First-principles data

crystal  symmetry  case  theory  remark  result
sinoite (disilicon dinitride oxide)  -  oxygen-site vacancy (V_O), net spin 1 μB at charge -1 and 0 μB at charge -2  r2SCAN meta-GGA  -  mass-weighted displacement ΔQ between charge states -1 and -2 2.54 amu^½ Å; ΔR_max between charge states -1 and -2 0.28 Å
zinc-blende Si₀.₅Ge₀.₅  F-43m  silicon-site vacancy (V_Si), an ordered alloy, net spin 1 μB at charge +1 and 0 μB at charge 0  r2SCAN meta-GGA  the spin is unsure  mass-weighted displacement ΔQ between charge states +1 and 0 4.44 amu^½ Å; ΔR_max between charge states +1 and 0 0.21 Å